First-principles data

At the DD-RSH-CAM level, Sc on Ce's site in ceria (CeO2) (Fm-3m) shows a closest scandium–oxygen distance, charge state +2 of 2.04 Å, a Sc displacement from the ideal lattice site, charge state +2 of 0.42 Å, a closest scandium–oxygen distance, charge state +1 of 2.09 Å, a Sc displacement from the ideal lattice site, charge state +1 of 0.37 Å, a closest scandium–oxygen distance, charge state -1 of 2.30 Å and a Sc displacement from the ideal lattice site, charge state -1 of 0.02 Å. According to DFT (LDA), wurtzite AlN with Zn on 8.33% of the cation sites and Si on 8.33% of the cation sites ((0001) film at -1% biaxial strain, one quasi-random Al40Zn4Si4N48 cell, single domain) (remark: not checked against measurements) has a piezoelectric coefficient e33 of 1.36 C m⁻², a piezoelectric coefficient e31 of -0.70 C m⁻², a piezoelectric coefficient e15 of -0.43 C m⁻² and a substrate-clamped piezoelectric coefficient (e31,f) of -1.10 C m⁻². According to RPBE, pseudomorphic Ru on Mg(0001) (remark: the same calculation in r2SCAN+rVV10 missed its lab check on wetting) has a formation energy per atom of monolayer 1 relative to the unstrained bulk metal (negative = wetting) of 1.91 eV, an incremental formation energy per atom of layer 2 vs. unstrained bulk metal of 0.52 eV, an incremental formation energy per atom of layer 3 vs. unstrained bulk metal of 0.78 eV, a first-monolayer wetting energy per unit area relative to the bulk metal (negative = wetting) of 3.38 J m⁻², a mean adatom binding energy in the first ML, gas-phase atom reference (positive = bound) of 4.07 eV and a burial energy per atom of the first monolayer, below the substrate's top layer of -1.17 eV. According to RPBE//r2SCAN+rVV10, the etch step (*Si)2(*SiH)SiH + F2(g) → (*Si)(*SiH)SiHF + *SiF (F2 breaking the Si-Si back bond) on Si(100)-(2×1), with one H on each dimer atom (1.18 nm² cell) (remark: not checked against measurements) has an energy change from the separated reactants to the product of -5.99 eV and a minimum ΔE_rxn over the sites sampled (separated reactants → product) of -6.03 eV.